Task: estimate the PBE result for α-NaS (-3% uniaxial strain along [1-100]).
Answer: harmonic average of the effective mass of holes over crystal directions 1.044 m_e, strain energy 3.062 meV per atom and stress along the uniaxial loading direction (positive for tension) -1.293 GPa

Q: What does RPBE give for zinc-blende GaBi (F-43m) (-2% biaxial strain in the (110) plane)?
A: The lowest q = 0 optical phonon frequency ν_opt (minus sign if imaginary) is 168.3 cm-1.

Q: What does PBEsol give for PdHf2 (Fm-3m) (remark: without LO-TO splitting)?
A: The top zone-centre optical mode is 154 cm-1.

Task: estimate the SCAN result for TiGeO4 (Cmmm).
Answer: formation energy per atom -2.6 eV per atom